Calculated properties

H_i at the fcc Cu asymmetric Σ75 (3 -4 0)/(2 -11 10) GB (52.2° misorientation), site no. 1 of 151 in order of increasing energy from a machine-learning potential, 1.04 solutes per nm² by r²SCAN (remark: may depend on the cell's size) => minimum H–Cu separation 1.72 angstrom, hydrogen solute charge by Bader partitioning -0.30 e, volume of the Voronoi polyhedron around the H solute 8.4 Å³